{"formula": "Na2CoH5", "sg": "P4/mmm", "xc": "PET-OMat, harmonic (on a structure that the potential relaxed and DFT didn't)", "lowest zone-center optical phonon frequency (MLIP, imaginary shown as negative) [1/cm]": 113, "ω_max(Γ) (MLIP, no LO-TO splitting) [1/cm]": 1779, "lowest vibrational wavenumber among modes that double the unit cell (machine-learned force field, negative when imaginary) [1/cm]": 46, "MLIP minimum phonon frequency ω_min (negative if imaginary, otherwise 0) [1/cm]": 0, "phonon ω_max (MLIP) [1/cm]": 1968, "average phonon frequency from a machine-learning interatomic potential [1/cm]": 686}